Calculated properties

At the HSE06-D3(BJ)//r2SCAN+rVV10 level, the reaction Sc* + 3 F* + 2 iPrOH(g) → Sc vacancy + ScF(OiPr)2(g) + 2 HF(g) at a top Sc atom (originally bonded to 5 F) on 5-coordinated surface site of ScF<sub>3</sub> (100) (1.62 nm² cell) (remark: r2SCAN+rVV10 missed its lab check on which materials etch; includes a rearrangement of the surface; the vacancy's form may be peculiar to r2SCAN+rVV10) shows an overall reaction energy per atom removed of 6.75 eV.

At the ωB97M-V//r2SCAN+rVV10 level, the reaction Sr* + 2 F* + 2 CO(g) → Sr vacancy + SrF2(CO)2(g) at a top Sr atom (originally bonded to 7 F) on SrF<sub>2</sub> (111) surface (1.29 nm² cell) (remark: not checked against measurements) shows an overall reaction energy per atom removed of 6.33 eV.

At the r2SCAN+rVV10 level, the reaction Ni* + 2 F* + Ga(NMe2)3(g) → Ni vacancy + NiF(NMe2)(g) + GaF(NMe2)2(g) at a top Ni atom (originally bonded to 5 F) on NiF<sub>2</sub> (110) surface (1.20 nm² cell) (remark: this method missed its lab check on which materials etch) shows an overall reaction energy per atom removed of 5.03 eV.

At the rev-vdW-DF2//r2SCAN+rVV10 level, the reaction Hf* + 4 F* + 4 HNMe2(g) → Hf vacancy + Hf(NMe2)4(g) + 4 HF(g) at a top Hf atom (originally bonded to 6 F; already out on the surface, 6.3 Å from its lattice site) on fluorinated monoclinic HfO2(-111), with 18.3 F per nm² (in a rebuilt form of the surface, 1.31 nm² cell) (remark: r2SCAN+rVV10 missed its lab check on which materials etch; the surface has many rebuilt forms, and lower ones may exist; the surface is metastable, as it has a lower form) shows an overall reaction energy per atom removed of 6.58 eV.

According to ωB97M-V//r2SCAN+rVV10, the reaction Zr* + 4 F* + 3 Zn(C2H5)2(g) → Zr vacancy + ZrF(C2H5)3(g) + 3 ZnF(C2H5)(g) at a top Zr atom (originally bonded to 6 F) on ZrF<sub>4</sub> in amorphous form (1.39 nm² cell) (remark: r2SCAN+rVV10 missed its lab check on which materials etch; one site of one small amorphous model) has an overall reaction energy per atom removed of 6.71 eV.